{"formula": "bare anatase TiO2(101)", "case": "ordered monolayer of the carboxylic acid C19H38O2 (R-COOH → RCOO* + H*, R = octadecyl, H* on a surface anion), 5.17 molecules per nm², 2 per cell", "xc": "optB88-vdW on rev-vdW-DF2 geometries", "remark": "this kind of calculation missed its lab check; such changes were mostly too negative", "coating-induced work function change Δφ from the vacuum level shift under flat-band conditions [eV]": -0.97}
{"formula": "bare Cu(100)", "case": "ordered monolayer of the carboxylic acid C3H6O2 (R-COOH → RCOO* + ½ H2, R = ethyl), 5.26 molecules per nm², 2 per cell", "xc": "BEEF-vdW on rev-vdW-DF2 geometries", "remark": "this kind of calculation missed its lab check; such changes were mostly too negative", "ΔΦ [eV]": -0.66}
{"formula": "clean monoclinic HfO2(-111)", "case": "ordered monolayer of the thiol C12H10S (R-SH → RS* + H*, R = biphenyl-4-yl, H* on a surface anion), packing density 4.58 molecules/nm², 2 per supercell", "xc": "optB88-vdW on rev-vdW-DF2 geometries", "remark": "this kind of calculation missed its lab check; such changes were mostly too negative; protons moved, so the layer isn't quite the equation's product", "coating-induced work function change Δφ from the vacuum level shift under flat-band conditions [eV]": -1.15}
{"formula": "bare monoclinic ZrO2(-111)", "case": "ordered monolayer of the phosphonic acid C11H25O3P (R-PO(OH)2 → RPO3H* + H*, R = undecyl, H* on a surface anion), 4.51 molecules per nm², 2 per cell", "xc": "optB88-vdW on rev-vdW-DF2 geometries", "remark": "this kind of calculation missed its lab check; such changes were mostly too negative; a proton has passed between the heads, so the equation gives their average form", "coating-induced work function change Δφ from the vacuum level shift under flat-band conditions [eV]": -0.82}
{"formula": "hydroxylated α-Al2O3(0001), with 15.3 bridging OH per nm²", "case": "ordered monolayer of the aminosilane C14H16F17NSi (O-H* + R-SiMe2(NMe2) → O-SiMe2R* + HNMe2, R = 1H,1H,2H,2H-perfluorodecyl), 3.41 molecules per nm², 2 per cell", "xc": "optB88-vdW on rev-vdW-DF2 geometries", "remark": "this kind of calculation missed its lab check; such changes were mostly too negative", "coating-induced work function change Δφ from the vacuum level shift under flat-band conditions [eV]": 2.35}
{"formula": "bare Ru(0001)", "case": "ordered monolayer of the alkyne C14H26 (R-C≡CH → RCC* + ½ H2, R = dodecyl), 4.54 molecules per nm², 2 per cell", "xc": "rev-vdW-DF2", "remark": "this kind of calculation missed its lab check; such changes were mostly too negative", "ΔΦ [eV]": -1.42}
{"formula": "adsorbate-free Co(0001) surface", "case": "ordered monolayer of the phosphonic acid C11H25O4P (R-PO(OH)2 → RPO3H* + ½ H2, R = 11-hydroxyundecyl), packing density 3.81 molecules/nm², 1 per supercell", "xc": "rev-vdW-DF2", "remark": "this kind of calculation missed its lab check; such changes were mostly too negative", "ΔΦ [eV]": -1.71}
{"formula": "adsorbate-free Mo(110) surface", "case": "ordered monolayer of the phosphonic acid C10H6F17O3P (R-PO(OH)2 → RPO3* + H2, R = 1H,1H,2H,2H-perfluorodecyl), packing density 2.86 molecules/nm², 1 per supercell", "xc": "rev-vdW-DF2", "remark": "this kind of calculation missed its lab check; such changes were mostly too negative", "ΔΦ [eV]": -0.85}